Simulation summary

With DFT (PBEsol), we obtain for the (11-20) trigonal Zr4Sb2AsP surface in #164 (3.8 Å film) a ⟨dNN⟩ of 2.632 angstrom, a film thickness measured between the outermost atomic centers of 3.188 angstrom and a shortest interatomic distance d_min of 2.512 angstrom.
With r2SCAN meta-GGA, we obtain for the (001) surface of BaNiSb in P213 (6.8 Å film) a ⟨dNN⟩ of 2.592 angstrom, a film thickness measured between the outermost atomic centers of 5.081 angstrom and a shortest interatomic distance d_min of 2.399 angstrom.
With r2SCAN meta-GGA, we obtain for the (100) monoclinic Sc5Fe surface in #12 (20.4 Å film) a ⟨dNN⟩ of 2.752 angstrom, a film thickness measured between the outermost atomic centers of 18.61 angstrom and a shortest interatomic distance d_min of 2.605 angstrom.
Calculations on the (110) tetragonal ScFeAl2 surface in #123 (6.2 Å film) with r2SCAN meta-GGA yield a ⟨dNN⟩ of 2.593 angstrom, a film thickness measured between the outermost atomic centers of 4.883 angstrom and a shortest interatomic distance d_min of 2.405 angstrom.
Calculations on the (11-20) trigonal CsKCd2P2 surface in #164 (6.6 Å film) with HSE06 hybrid DFT yield a ⟨dNN⟩ of 2.771 angstrom, a film thickness measured between the outermost atomic centers of 5.479 angstrom and a shortest interatomic distance d_min of 2.406 angstrom.
Calculations on a thin film exposing the (101) face of Mg2HfZn3 (about 12 Å thick ({310} on the underlying cubic axes), with Ca for the outermost Mg) with DFT (PBEsol) yield a ⟨dNN⟩ of 2.817 angstrom, a vertical distance between the top and bottom atoms of 11.70 angstrom and a nearest-neighbor distance between a substituted site and the rest of the film of 3.038 angstrom.
With r2SCAN meta-GGA, we obtain for the (101) surface of Hf5Fe4Zn in P4/mmm (12.2 Å film) a ⟨dNN⟩ of 2.625 angstrom, a film thickness measured between the outermost atomic centers of 11.24 angstrom and a shortest interatomic distance d_min of 2.455 angstrom.
Calculations on the (100) tetragonal NbSiSb surface in #129 (9.1 Å film) with r2SCAN meta-GGA yield a ⟨dNN⟩ of 2.658 angstrom, a film thickness measured between the outermost atomic centers of 7.443 angstrom and a shortest interatomic distance d_min of 2.475 angstrom.